First-principles data

* ordered K0.5Rb1.5NiO2 (space group Amm2), (001)-plane biaxial strain: -1.2%: WC net magnetization 0.4 μ_B/atom
* ordered Mg0.5Hg0.5S (space group R3m): DFT-PBE CBM effective mass 0.11 m_0
* PZnZr (space group P-62m): PW91 (remark: doubtful: it includes the strain energy of another functional's geometry) E_form -0.6 eV per atom
* FeLiO8S2 (space group C2/m), external pressure of 2 GPa: DFT-PBEsol (remark: doubtful) relative volume change -6.484 %
* ordered CdS0.2Se0.4Te0.4 (space group R3m), +0.5% axial strain in the [0001] direction: DFT-PBE E_strain 0.094 meV per atom, σ (uniaxial, tension positive) 0.267 GPa
* KLiSe (space group P4/nmm), [100] axis strained by +1.6%, remaining dimensions unchanged: DFT-PBEsol mean nearest-neighbor separation 2.846 Å, smallest first-neighbour distance of lithium 2.621 Å, distance from Li to its farthest first-shell neighbor 2.655 Å
* ordered Sc0.5Ga0.5N (space group R-3m): DFT (LDA) (remark: doubtful: it includes the strain energy of another functional's geometry) energy relative to the ordered Fd-3m structure -6.630 meV per atom
* antifluorite lithium telluride: DFT-PBE crystallographic density Dx 3.399 g/cm³, mean nearest-neighbor separation 2.821 Å, cell parameter a 6.515 Å, average Te-site bond length (8 nearest neighbors) 2.821 Å; vs measured: density = 3.39 g/cm³ (fluorite, X-ray), a = 6.51 Å (cF12)